Computed values

1. Ba-doped m-Hf₀.₅Zr₀.₅O₂ (P21/c), 3.12 cat% Ba, with 1.56% compensating O vacancies, on a (001) polar-phase template at 0% epitaxial strain, in its own energetically favored orientation, one Zr₁₆Hf₁₅BaO₆₃ quasirandom configuration: r2SCAN+rVV10 mean Born charge of barium 2.88 e, mean Born charge of hafnium 5.17 e, mean Born charge of zirconium 5.24 e, mean Born charge of oxygen -2.61 e
2. polar orthorhombic (Pca21) HfO₂ with Ba on 3.12% of the cation sites and compensating vacancies on 1.56% of the O sites, (001) film, +2% epitaxial strain, one Hf₃₁BaO₆₃ SQS supercell: r2SCAN+rVV10 mean Born charge of barium 2.84 e, mean Born charge of hafnium 5.18 e, mean Born charge of oxygen -2.59 e